{"compound": "IrRb₃F₆", "space_group": "C2/m, monoclinic", "system": "193Ir Mössbauer spectrum", "method": "DFT (r2SCAN)", "Ir Mössbauer ΔEQ [mm/s]": 0.24, "principal component of the electric field gradient at the iridium site [×10²¹ V/m²]": 1.51, "electric field gradient asymmetry η at the iridium nucleus": 0.42}
{"compound": "ZrIr3B2", "space_group": "P6/mmm", "system": "193Ir Mössbauer spectrum", "method": "DFT (r2SCAN)", "Ir Mössbauer ΔEQ [mm/s]": 1.76, "principal component of the electric field gradient at the iridium site [×10²¹ V/m²]": 11.0, "electric field gradient asymmetry η at the iridium nucleus": 0.48}